First-principles data

1. a-InGaZnO$_{4}$ (cooling rate 270 K/ps), Ga atom (bonded to 4 O; 3.78 Å from the defect) at an O vacancy holding one H (charge +1; as H on metal; the missing O was bonded to 2 In, 1 Ga and 1 Zn; nearest metals Ga at 1.8 Å, In at 2.2 Å, In at 2.3 Å, Zn at 2.4 Å and In at 3.6 Å): r2SCAN (remark: such values missed their lab check; a learned potential made the glass) ⁷¹Ga QCC (C_Q) 12.3 MHz, EFG asymmetry parameter η 0.81
2. am-Ga$_{2}$O$_{3}$, Ga atom (bonded to 4 O; 3.42 Å from the defect) at an O vacancy holding two H (charge +2; as one H on metal and a hydroxyl; the missing O was bonded to 3 Ga; nearest metals Ga at 1.8 Å, Ga at 1.8 Å, Ga at 2.6 Å, Ga at 3.1 Å and Ga at 3.5 Å): LAK on r2SCAN geometries (remark: such values missed their lab check; a learned potential made the glass) ⁷¹Ga QCC (C_Q) -21.8 MHz